| formula | symmetry | method | result | experimental value |
|---|---|---|---|---|
| PbF2 | Fm-3m, #225 | HSE06 | calculated minimum direct energy gap 5.87 eV; mass per unit volume 7.72 g/cm3 | band gap 5.0 eV (cubic), density 7658 kg/m³, or 7.658 g/cm³ (cubic, fluorite type (C1)) |
| HgSe | P6_422, #181 | PBE | ΔEf -0.12 eV/atom | HgSe (α, F-43m): formation enthalpy -0.29544 eV/atom (298 K) |
| Ti2VCo | Fm-3m | r2SCAN | maximum on-site magnetic moment 1.97 μ_B; saturation magnetic polarisation Js 0.37 T; abs((N_↑ − N_↓)/(N_↑ + N_↓)) at EF 76 %; lowest energy among non-FM spin configurations, referenced to FM -33 meV per magnetic atom | - |
| Pt2MnK2 | Ibam, #72 | r2SCAN | ΔEf -0.03 eV/atom | - |
| Fe2Mn3O2F8 | P2_1/c, #14 | r²SCAN+U | mass per unit volume 4.17 g/cm3; signed distance to the hull of all other phases (positive above) 28 meV/atom | - |
| LiBO2 | P4_12_12, #92 | r2SCAN | mass per unit volume 2.85 g/cm3; signed distance to the hull of all other phases (positive above) 17 meV/atom; atomization energy per atom 5.91 eV/atom | LiBO2 (P21/c): density 2.18 g/cm³ |
| L12 In3Sc | - | PBE | net magnetization 0.00 μB per atom | - |
| cubic SrCsCl3 | - | DD-r²SCANH with spin-orbit coupling | calculated bandgap 8.54 eV | - |